Computed values

1. beta-trisilicon tetranitride (space group #176), vacant nitrogen site adjacent to a silicon-on-nitrogen antisite defect, charge -1, spin 1/2, on the N site with 3 Si at a mean 1.74 Å and the N site with 3 Si at a mean 1.74 Å, about C1 symmetry, nucleus: N with 3 Si at 1.71 to 1.77 Å, 4.65 Å from the atom with the most spin: HSE06 (remark: this charge is never the stable one) isotropic ¹⁴N hyperfine coupling a 9.65 MHz, axial ¹⁴N hyperfine coupling b (A∥ = a + 2b) 1.99 MHz, quadrupole coupling eQVzz/h of ¹⁴N -1.90 MHz, field-gradient asymmetry η 0.62, net spin on the atom (in its Voronoi cell) 0.038 electrons, net s spin on the atom (in its PAW sphere) 0.004 electrons